First-principles data

We ran r²SCAN+rVV10 on C2/m Al2O3(100) on Pnnm OsAs2(010) and found that its work of separation is 0.631 J/m², its shortest distance across is 2.73 Å and its interface dipole is 0.877 eV.
We ran r²SCAN+rVV10 on Sn(100) on a MgWO$_4$(−111) substrate (remark: this method failed a lab check: a work of adhesion's change between two substrates) and found that its work of separation is 0.370 J/m², its work of adhesion (at most twice the metal's surface energy) is 0.372 J/m² and its contact angle is 112 degrees.
We ran r²SCAN+rVV10 on Im-3m Li(110) on Pm-3m HoRh(110) and found that its work of separation is 1.87 J/m², its shortest distance across is 2.75 Å and its contact potential is -0.303 eV.
When hexagonal Ti$_2$GaC(0001) covered by hexagonal Mg(0001) is calculated with r²SCAN+rVV10, the work of separation is 3.04 J/m², the shortest distance across is 3.07 Å and the contact potential is -0.972 eV.
We ran r²SCAN+rVV10 on P212121 KAs(010) on I41/amd LuPO4(100) and found that its work of separation is 0.376 J/m², its shortest distance across is 2.54 Å and its interface dipole is -1.37 eV.
We ran r²SCAN+rVV10 on tetragonal BaTiO$_3$(110) covered by tetragonal CuInSe$_2$(110) and found that its work of separation is 0.992 J/m², its shortest distance across is 1.98 Å and its interface dipole is 1.34 eV.
We ran r²SCAN+rVV10 on cubic BeSe(111)A covered by hexagonal C(0001), fit 2 (remark: this method failed a lab check: work of separation) and found that its work of separation is 0.358 J/m².
We ran r²SCAN+rVV10 on rhombohedral RbYS$_2$(0001) covered by monoclinic LaNbO$_4$(22-1) and found that its work of separation is 0.213 J/m², its shortest distance across is 2.93 Å and its interface dipole is 0.977 eV.
We ran r²SCAN+rVV10 on tetragonal SnO$_2$(101) covered by hexagonal K$_3$P(10-10), fit 2 and found that its work of separation is 1.16 J/m², its shortest distance across is 2.52 Å and its interface dipole is -3.43 eV.
We ran r²SCAN+rVV10 on tetragonal BaTiO$_3$(110) covered by orthorhombic PtO$_2$(100) and found that its work of separation is 1.87 J/m², its shortest distance across is 1.98 Å and its interface dipole is 1.98 eV.
When Ga(010) on a SrF$_2$(110) substrate is calculated with r²SCAN+rVV10 (remark: this method failed a lab check: a work of adhesion's change between two substrates), the work of separation is 0.370 J/m², the work of adhesion (at most twice the metal's surface energy) is 0.365 J/m² and the contact angle is 136 degrees.
We ran r²SCAN+rVV10 on P63/mmc WS2(0001) on R-3m NaInSe2(01-12), fit 2 and found that its work of separation is 0.195 J/m², its shortest distance across is 3.39 Å and its interface dipole is 0.0846 eV.
When cubic Gd$_2$O$_3$(110) covered by hexagonal TaB$_2$(10-11) is calculated with r²SCAN+rVV10 (remark: this method failed a lab check: work of separation), the work of separation is 1.35 J/m².
When cubic BaF$_2$(110) covered by cubic TiN(100) is calculated with r²SCAN+rVV10 (remark: this method failed a lab check: work of separation), the work of separation is 0.588 J/m².
When cubic CdTe(110) covered by orthorhombic SrNbO$_3$(100) is calculated with r²SCAN+rVV10 (remark: this method failed a lab check: work of separation), the work of separation is 0.881 J/m².
When cubic MgSe(100) covered by orthorhombic AlInN$_2$(010) [wurtzite (10-10)] is calculated with r²SCAN+rVV10, the work of separation is 1.04 J/m², the shortest distance across is 2.11 Å and the interface dipole is -0.0718 eV.
When tetragonal BaTe$_2$(112) covered by cubic CdTe(100) is calculated with r²SCAN+rVV10, the work of separation is 0.540 J/m², the shortest distance across is 2.80 Å and the interface dipole is 0.807 eV.
We ran r²SCAN+rVV10 on rhombohedral Sb$_2$Te$_2$Se(0001) covered by rhombohedral CaCN$_2$(01-12) and found that its work of separation is 0.318 J/m², its shortest distance across is 3.35 Å and its interface dipole is -0.0287 eV.
When hexagonal InN(0001)A covered by rhombohedral InSe(0001) is calculated with r²SCAN+rVV10, the work of separation is 0.799 J/m², the shortest distance across is 1.95 Å and the interface dipole is 0.839 eV.
When P21/c XeF4(100) on P42/mnm MgF2(101) is calculated with r²SCAN+rVV10, the work of separation is 0.595 J/m², the shortest distance across is 2.07 Å and the interface dipole is -0.206 eV.
When rhombohedral RhF$_3$(0001) covered by orthorhombic TiGe$_2$(010) is calculated with r²SCAN+rVV10 (remark: this method failed a lab check: work of separation), the work of separation is 3.10 J/m².
When P-3m1 AgScSe2(10-10) on R-3c Al6Ge5(11-20) is calculated with r²SCAN+rVV10, the work of separation is 1.49 J/m², the shortest distance across is 2.38 Å and the interface dipole is 0.594 eV.
When Im-3m Na(100) on P4/mmm MnGa(001) is calculated with r²SCAN+rVV10, the work of separation is 1.21 J/m², the shortest distance across is 2.88 Å and the contact potential is -2.12 eV.
When orthorhombic SiSe$_2$(010) covered by hexagonal AuSn(10-10), fit 3 is calculated with r²SCAN+rVV10 (remark: this method failed a lab check: work of separation), the work of separation is 0.256 J/m².